Calculated properties

formula, symmetry, method, remark, result
Sn6 Ta5 V1, C2/m, PET-MAD-S 1.6 (machine-learned potential), -, transverse wave speed cT in a polycrystalline solid 2.570 km/s; elastic-constant Debye temperature TD 301.2 K
Al2 Mn3 Zr1, P4/mmm, rMS-RPBEl, -, atomic volume 16 Å3/atom
MgCdSn2Sb4, I-4, r2SCAN+rVV10, -, computed Eg^dir 0.318 eV
N2 P1 S1 Ti4, P-6m2, DFT-PBEsol, -, B0 207 GPa
CaAuMnSi2, I-4m2, HSE03, -, transverse wave speed cT in a polycrystalline solid 2.844 km/s; elastic-constant Debye temperature TD 354.3 K
Br1 Cl1 Sr1, R-3m, DD-RSH-CAM, -, computed Eg^dir 7.872 eV
Ga2 In2 S1 Se3, Cm, PET-OMat-S+D3(BJ) (machine-learned potential), -, E_f -0.5 eV per atom
MnP-type NiSi, Pnma, PBEsol+DMFT, -, largest persistent d-electron local moment in the paramagnet 0.025 μB; largest unscreened (instantaneous) d-shell local moment 0.973 μB; effective mass enhancement 1.105
HfTi3Pd2, P4mm, DFT-r2SCAN, -, ρλ figure of merit for c-axis transport 17.01 10⁻¹⁶ Ω m²
Nb3VSn2, Amm2, DFT-r2SCAN, -, atomic volume 18 Å3/atom
InGaAl2Sb4, P-4m2, PET-OMAD-S (machine-learned potential), -, polycrystalline shear modulus in the Voigt-Reuss-Hill approximation 25.07 GPa; isotropic Young's modulus in the Voigt–Reuss–Hill (VRH) scheme 63.93 GPa; single-crystal elastic constant C11 87.26 GPa; single-crystal elastic constant C12 19.54 GPa; single-crystal elastic constant C13 36.09 GPa; single-crystal elastic constant C33 68.28 GPa
Ge2 Pt6 S1, P-62m, MS2, doubtful: it includes the strain energy of another functional's geometry, E_f -0.1 eV per atom